Calculated properties

HgGeSe (space group P21/m), (10-1) surface by r2SCAN+rVV10 -> surface energy 0.4 J/m²
Sc$_3$TiO$_6$(21$\bar{3}$4) surface (space group #148) by r2SCAN+rVV10 -> surface energy 1.6 J/m²
Ir$_{32}$In$_{15}$B$_{32}$P(110) surface (space group #12) by r²SCAN -> surface energy 1.2 J/m²
Li$_2$Ga$_3$SbO$_8$(11$\bar{2}$3) surface (space group #166) by r²SCAN (remark: may be polar) -> surface energy 1.4 J/m²
PdSnSe$_3$(201) surface (space group #12) by r2SCAN+rVV10 -> surface energy 0.2 J/m²
RhIr$_2$(015) surface (space group #71) by r²SCAN -> surface energy 2.7 J/m²
nickel monosilicide(110) surface (space group #59), without spin polarization by r²SCAN -> surface energy 1.0 J/m²
BaS3 (space group P21212), (121) surface by r2SCAN+rVV10 -> surface energy 0.5 J/m²
Ti$_5$Al$_2$(112) surface (space group #12) by r²SCAN -> surface energy 1.9 J/m²
SrBeSbH(01$\bar{1}$2) surface (space group #156) by r2SCAN+rVV10 -> surface energy 0.9 J/m²
YAlC(150) surface (space group #63) by r2SCAN+D4 -> surface energy 1.4 J/m²
Y$_4$TiN$_5$(001) surface (space group #139) by r²SCAN -> surface energy 1.0 J/m²
Ir$_2$B$_3$(10$\bar{1}$3) surface (space group #194) by r²SCAN -> surface energy 1.8 J/m²
Sc$_2$Pt(010) surface (space group #62) by r²SCAN -> surface energy 1.5 J/m²
AgSc16Mo7O48 (space group Fmmm), (001) surface by r²SCAN -> surface energy 0.9 J/m²
BaZrTe3 (space group Pnma), (102) surface by r2SCAN+rVV10 -> surface energy 0.5 J/m²
Ag$_2$MgGeO$_4$(123) surface (space group #82) by r²SCAN (remark: may be polar) -> surface energy 1.0 J/m²
Ho$_2$TeSe$_2$(001) surface (space group #70) by r2SCAN+rVV10 -> surface energy 0.7 J/m²
Zr$_2$NiGa$_3$(31$\bar{2}$) surface (space group #8), without spin polarization by r²SCAN -> surface energy 1.6 J/m²
Ga$_2$TeS$_2$(101) surface (space group #109) by r2SCAN+rVV10 (remark: may be polar) -> surface energy 0.7 J/m²
ThRu$_3$B$_2$(20$\bar{2}$1) surface (space group #191) by r²SCAN -> surface energy 2.1 J/m²
alacranite (As$_8$S$_9$), (110) face by r2SCAN+rVV10 -> surface energy 0.1 J/m²
Al2Ti7O15 (space group C2/m), (001) surface by r²SCAN -> surface energy 1.0 J/m²
lithium calcium germanate(001) surface (space group #121) by r2SCAN+rVV10 -> surface energy 1.1 J/m²